DFT results

HSE12s predicts that Y₄NS₃ in #139 has a volume of 19.4 Å³ per atom.